Crystal, Space group, Case, Theory, Remark, Formation energy (EF = Eg/2) [eV]
La2Cu2O2TeS, P4mm, "N-for-Te substitution (NTe), in the growth that favours it most", r2SCAN with HSE06 band edges, further charges may be stable, 2.87
AgMg2InSe4, I-42m, "Li-for-Mg substitution (LiMg), in the growth that favours it most", r2SCAN+rVV10 with HSE06 band edges, further charges may be stable, 0.41
Cu2MgSnTe4, I-42m, "Te vacancy, in the growth that favours it most", r2SCAN+rVV10 with HSE06 band edges, further charges may be stable, 1.65
CuInTe2, I-42d, "Sn on In's site, in the growth that favours it most", r2SCAN+rVV10 with HSE06 band edges, -, 0.59
GeS2, P42/nmc, "Ga-for-Ge substitution (GaGe), in the growth that favours it most", r2SCAN+rVV10 with HSE06 band edges, further charges may be stable, 0.28
Be2C, Fm-3m, "interstitial C, in the growth that favours it most", r2SCAN with HSE06 band edges, -, 6.81
antiperovskite Sr3BiN, -, "Bi-on-N antisite (BiN), in the growth that favours it most", r2SCAN+rVV10 with HSE06 band edges, -, 4.03
RbCu2VS4, Ama2, "interstitial H, in the growth that favours it most", r2SCAN with HSE06 band edges, -, 1.51